Simulation summary

With rev-vdW-DF2//r²SCAN+rVV10, we obtain for the etch step (*O)3SiCl + HF(g) + H2O(g) → (*O)2SiClF + *OH + H2O(g) (HF breaking the Si-O back bond, with H2O as the proton's relay) on (101)-oriented α-cristobalite SiO2 with 4.9 single surface silanol groups per square nanometer (1.63 nm² cell) (remark: not checked against measurements) a pre-reaction coadsorption energy of the two molecules (negative values indicate binding) of -1.31 eV, a reaction energy from separated reactants to separated products of 0.31 eV, a ΔE_rxn (separated reactants → separated products, best site found) of -0.36 eV and a ΔE_rxn from isolated reactants to adsorbed products (before desorption) of -0.16 eV.

Calculations on a Ga DB backed by three N atoms near the interface of SiO2 with the polar faces of GaN (0.7 Å into the GaN from interface 1, the Ga face, (0001), of GaN against SiO2, total charge 0, reaction: among the atoms of Ga• + HCl, a step that breaks O-H and forms Ga-Cl) with RPBE (remark: one path at one site in one model; a more direct path may be much lower; a doubtful saddle; no saddle lies above both ends; not checked against measurements) yield an activation barrier in the forward direction of 1.04 eV.

With transition-state theory on RPBE//r²SCAN+rVV10, we obtain for the reaction Ge2H6(g) → GeH3* + GeH3* (dissociative adsorption; GeH3 goes to the Si atom and GeH3 to the P atom) at the two atoms of one dimer (bare Si and bare P) on otherwise H-covered Si(001)-2×1 (2.36 nm² cell) (remark: r2SCAN+rVV10 missed its lab check on barriers) a log10(rate/s⁻¹) per free site from the gas at 1 Torr, 400 °C of -4.6, a log10(rate/s⁻¹) per free site from the gas at 1 Torr, 600 °C of -3.0, a log10(rate/s⁻¹) per free site from the gas at 1 Torr, 800 °C of -1.9 and a log10(rate/s⁻¹) per free site from the gas at 1 Torr, 1000 °C of -1.2.

Calculations on Ag-site Zr at the energy barrier top for 1/6[11-2] shear on (111) in Ag [No. 225] with r²SCAN yield a net atomic charge of Zr from Bader analysis, site nearest the fault plane of 1.58 e, a d_min(Zr–X) at the site nearest the fault plane, X = any neighboring atom of 2.873 Å, a Q_Bader(Zr), far from the fault of 1.58 e, a nearest-neighbor distance of Zr far from the fault of 2.924 Å and a relaxation volume far from the fault of 4.8 Å³.